r²SCAN gives CdHg3Se3Te (R3m) a Voigt–Reuss–Hill shear modulus of 13.32 GPa, a Young's modulus (Voigt–Reuss–Hill average) of 36.51 GPa, a C11 of 68.75 GPa, a C12 of 37.25 GPa, a C13 of 34.34 GPa and a C33 of 74.23 GPa. PET-MAD-S 1.6+D3(BJ) (machine-learned potential) predicts that LaGaSe2 (lanthanum gallium selenide) (No. 6) has a Voigt–Reuss–Hill shear modulus of 31.66 GPa, a Young's modulus (Voigt–Reuss–Hill average) of 80.69 GPa and a Poisson's ratio (Voigt–Reuss–Hill average) of 0.274.